| Formula | Case | Functional | Remark | Result |
|---|---|---|---|---|
| unfunctionalized NiAl(110) | ordered monolayer of the phosphonic acid C8H19O3P (R-PO(OH)2 → RPO3H* + ½ H2, R = octyl), 2-molecule cell, 3.46 molecules/nm² | rev-vdW-DF2 | this kind of calculation missed its lab check; such changes were mostly too negative | coating-induced work function change -1.68 eV |
| (0001) surface of β-Si$_{3}$N$_{4}$ with OH and NH coverages of 6.0 and 6.0 nm⁻² | ordered monolayer of the silanetriol C6H3F5O3Si (O-H* + R-Si(OH)3 → O-Si(OH)2R* + H2O, R = pentafluorophenyl), 2-molecule cell, 4 molecules/nm² | rev-vdW-DF2 | this kind of calculation missed its lab check; such changes were mostly too negative; the silanes aren't cross-linked | ΔWF upon coating (vacuum-level offset, band bending not included) -0.46 eV |
| uncoated θ-TaN(0001) whose outermost layer is Ta | ordered monolayer of the amine C10H6F17N (R-NH2 → RNH2*, R = 1H,1H,2H,2H-perfluorodecyl), 1-molecule cell, 3.36 molecules/nm² | BEEF-vdW on rev-vdW-DF2 geometries | this kind of calculation missed its lab check; such changes were mostly too negative | coating-induced work function change -1.33 eV |
| bare Rh(111) | ordered monolayer of the sulfonic acid C8H18O3S (R-SO3H → RSO3* + ½ H2, R = octyl), 3.22 molecules per nm², 1 per cell | BEEF-vdW on rev-vdW-DF2 geometries | this kind of calculation missed its lab check; such changes were mostly too negative | coating-induced work function change -2.03 eV |
| uncovered (110) surface of TiO$_{2}$ with the rutile structure | ordered monolayer of the phosphonic acid C12H24F3O3P (R-PO(OH)2 → RPO3H* + H*, R = 12,12,12-trifluorododecyl, H* on a surface anion), 1-molecule cell, 2.61 molecules/nm² | optB88-vdW on rev-vdW-DF2 geometries | this kind of calculation missed its lab check; sensitive to the slab's thickness; such changes were mostly too negative | ΔWF upon coating (vacuum-level offset, band bending not included) -0.89 eV |
| clean hexagonal La$_{2}$O$_{3}$(0001) | ordered monolayer of the thiol C10H5F17S (R-SH → RS* + H*, R = 1H,1H,2H,2H-perfluorodecyl, H* on a surface anion), 2-molecule cell, 2.99 molecules/nm² | rev-vdW-DF2 | this kind of calculation missed its lab check; such changes were mostly too negative; includes a rearrangement of the surface | ΔWF upon coating (vacuum-level offset, band bending not included) 1.16 eV |
| bare (010) facet of the β polymorph of Ga$_{2}$O$_{3}$ | ordered monolayer of the thiol C10H5F17S (R-SH → RS* + H*, R = 1H,1H,2H,2H-perfluorodecyl, H* on a surface anion), 1-molecule cell, 1.46 molecules/nm² | BEEF-vdW on rev-vdW-DF2 geometries | this kind of calculation missed its lab check; such changes were mostly too negative | ΔWF upon coating (vacuum-level offset, band bending not included) -0.91 eV |
| bare AlN(10-10) | ordered monolayer of the sulfonic acid C10H5F17O3S (R-SO3H → RSO3* + H*, R = 1H,1H,2H,2H-perfluorodecyl, H* on a surface anion), 3.24 molecules per nm², 1 per cell | r2SCAN+rVV10 on rev-vdW-DF2 geometries | this kind of calculation missed its lab check; such changes were mostly too negative | ΔWF upon coating (vacuum-level offset, band bending not included) 0.09 eV |
| ZrO$_{2}$(-111) (monoclinic, clean surface) | ordered monolayer of the thiol C6H5F9S (R-SH → RS* + H*, R = 1H,1H,2H,2H-perfluorohexyl, H* on a surface anion), 1-molecule cell, 2.25 molecules/nm² | BEEF-vdW on rev-vdW-DF2 geometries | this kind of calculation missed its lab check; such changes were mostly too negative | ΔWF upon coating (vacuum-level offset, band bending not included) -0.33 eV |
| bare Cu(111) substrate | ordered monolayer of the carboxylic acid C8H8O2 (R-COOH → RCOO* + ½ H2, R = benzyl), 2-molecule cell, 4.55 molecules/nm² | optB88-vdW on rev-vdW-DF2 geometries | this kind of calculation missed its lab check; such changes were mostly too negative; noisy by about 0.05 eV | coating-induced work function change -0.76 eV |
| clean alpha-Al$_{2}$O$_{3}$ (1-102) | ordered monolayer of the phosphonic acid C8H19O3P (R-PO(OH)2 → RPO3H* + H*, R = octyl, H* on a surface anion), 2-molecule cell, 2.74 molecules/nm² | optB88-vdW on rev-vdW-DF2 geometries | this kind of calculation missed its lab check; such changes were mostly too negative; protons moved, so the layer isn't quite the equation's product | ΔWF upon coating (vacuum-level offset, band bending not included) -0.26 eV |
| uncovered (110) surface of SnO$_{2}$ with the rutile structure | ordered monolayer of the phosphonic acid C12H11O3P (R-PO(OH)2 → RPO3H* + H*, R = biphenyl-4-yl, H* on a surface anion), 2-molecule cell, 4.66 molecules/nm² | optB88-vdW on rev-vdW-DF2 geometries | this kind of calculation missed its lab check; sensitive to the slab's thickness; such changes were mostly too negative; not every molecule is bonded to the surface; protons moved, so the layer isn't quite the equation's product | ΔWF upon coating (vacuum-level offset, band bending not included) -2.58 eV |